{"formula": "surface decomposition of CH3CH2CH* to CH3CH2C* + H* on the Si termination of Mo5Si3(110)", "xc": "RPBE//rev-vdW-DF2", "ETS − EIS, with the adsorbed reactant as initial state [eV]": 0.64}
{"formula": "amorphous Ga2O3", "case": "O atom (bonded to 3 Ga; 2.20 Å from the defect) at an O vacancy holding two H (charge 0; as two H on metals; the missing O was bonded to 3 Ga; nearest metals Ga at 1.6 Å, Ga at 2.0 Å, Ga at 2.1 Å, Ga at 3.0 Å and Ga at 3.6 Å)", "xc": "LAK on r2SCAN geometries", "remark": "such values missed their lab check; a learned potential made the glass", "oxygen-17 quadrupolar coupling C_Q [MHz]": 5.69}